[r²SCAN+rVV10] monoclinic C3H3CuN2 [P2_1/c, monoclinic]: electron mass within layers = 0.85 m_e, electron density of states mass = 1.9 m_e, effective density of conduction states at 300 K = 6.8e+19 per cm³, distance to the next conduction band = 0.70 eV, hole mass = 4.3 m_e, hole mass within layers = 3.0 m_e
[r²SCAN+rVV10] monoclinic LaSbS2Br2 [P2_1/c, monoclinic]: electron mass within layers = 3.3 m_e, electron density of states mass = 3.6 m_e, effective density of conduction states at 300 K = 1.7e+20 per cm³, distance to the next conduction band = 0.00 eV, hole mass = 2.4 m_e, hole mass within layers = 2.0 m_e
[r²SCAN+rVV10] orthorhombic BiAlS3 [Ama2, orthorhombic]: electron mass within layers = 0.77 m_e, electron density of states mass = 0.58 m_e, effective density of conduction states at 300 K = 1.1e+19 per cm³, distance to the next conduction band = 0.50 eV, hole mass = 1.3 m_e, hole mass within layers = 0.98 m_e
[r²SCAN+rVV10] GeTeSe [P1]: electron mass within layers = 0.66 m_e, electron density of states mass = 1.6 m_e, effective density of conduction states at 300 K = 5.2e+19 per cm³, distance to the next conduction band = 0.32 eV, hole mass = 0.87 m_e, hole mass within layers = 0.65 m_e
[r²SCAN+rVV10] Tl2UTe2Br2 [P-1]: electron mass within layers = 7.7 m_e, electron density of states mass = 8.7 m_e, effective density of conduction states at 300 K = 6.5e+20 per cm³, distance to the next conduction band of its spin = 0.00 eV, hole mass = 5.3 m_e, hole mass within layers = 3.7 m_e
[r²SCAN+rVV10] francisite-type BiCu3O2(SeO3)2Br: electron mass within layers = 1.5 m_e, electron density of states mass = 1.1 m_e, effective density of conduction states at 300 K = 2.9e+19 per cm³, distance to the next conduction band of its spin = 0.06 eV, distance to the conduction bottom of the other spin = 2.12 eV, hole mass = 2.1 m_e
[r²SCAN+U+rVV10] TlFe2PdCl8 [C2/m]: electron mass within layers = 5.8 m_e, electron density of states mass = 12 m_e, effective density of conduction states at 300 K = 1.1e+21 per cm³, distance to the next conduction band of its spin = 0.00 eV, hole mass = 2.3 m_e, hole mass within layers = 1.8 m_e
[r²SCAN+rVV10] monoclinic InGeF3 [P2_1, monoclinic]: electron mass within layers = 0.43 m_e, electron density of states mass = 0.58 m_e, effective density of conduction states at 300 K = 1.1e+19 per cm³, distance to the next conduction band = 1.03 eV, hole mass = 1.6 m_e, hole mass within layers = 2.0 m_e
[r²SCAN+U+rVV10] monoclinic FeSi2O6 [C2/c, monoclinic]: electron mass within layers = 26 m_e, electron density of states mass = 27 m_e, effective density of conduction states at 300 K = 3.5e+21 per cm³, distance to the next conduction band of its spin = 0.00 eV, hole mass = 7.3 m_e, hole mass within layers = 4.9 m_e
[r²SCAN+rVV10] monoclinic Rb(NH3)2I [C2/c, monoclinic]: electron mass within layers = 0.39 m_e, electron density of states mass = 0.39 m_e, effective density of conduction states at 300 K = 6.1e+18 per cm³, distance to the next conduction band = 1.81 eV, hole mass = 4.8 m_e, hole mass within layers = 10 m_e
[r²SCAN+rVV10] Sn4Se3S [Pm]: electron mass within layers = 0.19 m_e, electron density of states mass = 0.46 m_e, effective density of conduction states at 300 K = 7.7e+18 per cm³, distance to the next conduction band = 0.64 eV, hole mass = 0.46 m_e, hole mass within layers = 0.33 m_e
[r²SCAN+rVV10] triclinic MnPS4 [P-1, triclinic]: electron mass within layers = 0.79 m_e, electron density of states mass = 1.3 m_e, effective density of conduction states at 300 K = 3.7e+19 per cm³, distance to the next conduction band of its spin = 0.32 eV, hole mass = 2.9 m_e, hole mass within layers = 2.2 m_e
[r²SCAN+rVV10] monoclinic PbSbS2Cl [P2_1/m, monoclinic]: electron mass within layers = 0.23 m_e, electron density of states mass = 1.6 m_e, effective density of conduction states at 300 K = 5e+19 per cm³, distance to the next conduction band = 0.72 eV, hole mass = 1.5 m_e, hole mass within layers = 1.1 m_e
[r²SCAN+rVV10] GdIrBr6 [C2]: electron mass within layers = 3.7 m_e, electron density of states mass = 3.5 m_e, effective density of conduction states at 300 K = 1.6e+20 per cm³, distance to the next conduction band of its spin = 0.11 eV, distance to the conduction bottom of the other spin = 0.05 eV, hole mass = 2.2 m_e
[r²SCAN+rVV10] monoclinic LiUBr4 [C2/m, monoclinic]: electron mass within layers = 1.4 m_e, electron density of states mass = 1.8 m_e, effective density of conduction states at 300 K = 6.3e+19 per cm³, distance to the next conduction band of its spin = 0.45 eV, hole density of states mass = 22 m_e, effective density of valence states at 300 K = 2.5e+21 per cm³
[r²SCAN+rVV10] triclinic ZrS2Br2 [P-1, triclinic]: electron mass within layers = 5.5 m_e, electron density of states mass = 6.4 m_e, effective density of conduction states at 300 K = 4.1e+20 per cm³, distance to the next conduction band = 0.86 eV, hole mass = 2.0 m_e, hole mass within layers = 2.4 m_e
[r²SCAN+rVV10] orthorhombic zirconium nitride bromide [Pmmn, orthorhombic]: electron mass within layers = 0.35 m_e, electron density of states mass = 1.4 m_e, effective density of conduction states at 300 K = 4.2e+19 per cm³, distance to the next conduction band = 1.31 eV, hole mass = 0.83 m_e, hole mass within layers = 0.57 m_e
[r²SCAN+rVV10] monoclinic C4H8CdO6 [P2_1/c, monoclinic]: electron mass within layers = 0.84 m_e, electron density of states mass = 0.94 m_e, effective density of conduction states at 300 K = 2.3e+19 per cm³, distance to the next conduction band = 0.08 eV, hole mass = 6.4 m_e, hole mass within layers = 5.8 m_e
[r²SCAN+rVV10] monoclinic zinc tungsten oxide [C2/c, monoclinic]: electron mass within layers = 2.7 m_e, electron density of states mass = 3.8 m_e, effective density of conduction states at 300 K = 1.9e+20 per cm³, distance to the next conduction band = 0.34 eV, hole mass = 1.5 m_e, hole mass within layers = 1.1 m_e
[r²SCAN+rVV10] orthorhombic tantalum dioxide chloride [Cmcm, orthorhombic]: electron mass within layers = 0.34 m_e, electron density of states mass = 1.4 m_e, effective density of conduction states at 300 K = 4.1e+19 per cm³, distance to the next conduction band = 0.24 eV, hole mass = 2.5 m_e, hole mass within layers = 1.8 m_e
[r²SCAN+rVV10] triclinic ScSe2 [P-1, triclinic]: electron mass within layers = 0.74 m_e, electron density of states mass = 0.93 m_e, effective density of conduction states at 300 K = 2.3e+19 per cm³, distance to the next conduction band = 0.76 eV, hole mass = 0.44 m_e, hole mass within layers = 0.72 m_e
[r²SCAN+rVV10] monoclinic LuICl2 [C2/m, monoclinic]: electron mass within layers = 0.84 m_e, electron density of states mass = 0.94 m_e, effective density of conduction states at 300 K = 2.3e+19 per cm³, distance to the next conduction band = 0.37 eV, hole mass = 6.9 m_e, hole mass within layers = 14 m_e
[r²SCAN+rVV10] triclinic ordered GeSe0.25S0.75 [P-1, triclinic]: electron mass within layers = 0.76 m_e, electron density of states mass = 0.91 m_e, effective density of conduction states at 300 K = 2.2e+19 per cm³, distance to the next conduction band = 0.00 eV, hole mass = 1.0 m_e, hole mass within layers = 1.6 m_e
[r²SCAN+rVV10] orthorhombic BeGeCl4 [Cmcm, orthorhombic]: electron mass within layers = 0.56 m_e, electron density of states mass = 2.6 m_e, effective density of conduction states at 300 K = 1.1e+20 per cm³, distance to the next conduction band = 0.00 eV, hole mass = 1.1 m_e, hole mass within layers = 0.78 m_e
[r²SCAN+rVV10] BiSeI [P21/m]: electron mass within layers = 0.20 m_e, electron density of states mass = 0.33 m_e, effective density of conduction states at 300 K = 4.8e+18 per cm³, distance to the next conduction band = 0.70 eV, hole mass = 1.6 m_e, hole mass within layers = 1.5 m_e
[r²SCAN+rVV10] monoclinic HfSn2F8 [C2/m, monoclinic]: electron mass within layers = 1.8 m_e, electron density of states mass = 4.2 m_e, effective density of conduction states at 300 K = 2.2e+20 per cm³, distance to the next conduction band = 0.21 eV, hole mass = 1.9 m_e, hole mass within layers = 1.5 m_e
[r²SCAN+U+rVV10] monoclinic C4H6NiO6 [P2_1/c, monoclinic]: electron mass within layers = 26 m_e, electron density of states mass = 9.4 m_e, effective density of conduction states at 300 K = 7.3e+20 per cm³, distance to the next conduction band of its spin = 0.12 eV, hole mass = 5.0 m_e, hole mass within layers = 4.3 m_e
[r²SCAN+rVV10] Ba(H2S)(SH)2 [Pmc21]: electron mass within layers = 0.67 m_e, electron density of states mass = 0.91 m_e, effective density of conduction states at 300 K = 2.2e+19 per cm³, distance to the next conduction band = 0.22 eV, hole mass = 5.0 m_e, hole mass within layers = 4.5 m_e
[r²SCAN+rVV10] triclinic KZrCl14 [P1, triclinic]: electron mass within layers = 28 m_e, electron density of states mass = 9.6 m_e, effective density of conduction states at 300 K = 7.5e+20 per cm³, distance to the next conduction band of its spin = 2.18 eV, distance to the conduction bottom of the other spin = 2.24 eV, hole mass = 6.9 m_e
[r²SCAN+rVV10] monoclinic IrHCl4 [C2/c, monoclinic]: electron mass within layers = 1.6 m_e, electron density of states mass = 8.0 m_e, effective density of conduction states at 300 K = 5.7e+20 per cm³, distance to the next conduction band = 0.00 eV, hole mass = 4.1 m_e, hole mass within layers = 2.9 m_e
[r²SCAN+rVV10] monoclinic AgIBr4 [C2/c, monoclinic]: electron mass within layers = 0.81 m_e, electron density of states mass = 4.0 m_e, effective density of conduction states at 300 K = 2e+20 per cm³, distance to the next conduction band = 0.00 eV, hole mass = 5.6 m_e, hole mass within layers = 5.0 m_e
[r²SCAN+rVV10] UBr3F [C2/m]: electron mass within layers = 11 m_e, electron density of states mass = 7.3 m_e, effective density of conduction states at 300 K = 4.9e+20 per cm³, distance to the next conduction band of its spin = 0.00 eV, distance to the conduction bottom of the other spin = 0.73 eV, hole mass = 13 m_e